Computed values

[r²SCAN ΔSCF on r²SCAN+rVV10 geometries] amorphous SiO2 with 4.1 Si-CH3 per nm², O atom (in OH; bonded to H, and to Si of the surface) of reacted OH (bonded to the surface, from which CH3 came loose), coverage 0.69 per nm² (remark: its lab check passed, but had no case like this; one small patch, and a learned potential made the glass; other products may be lower): O 1s core ionization energy (relative to the vacuum level of the surface with no adsorbate, calibrated using one experimental peak) = 537.77 eV, ΔBE(O 1s) vs. the substrate peak = 0.43 eV, O 1s initial-state shift vs. the substrate line = 0.03 eV, final-state component of the O 1s CLS (referenced to the substrate line) = 0.40 eV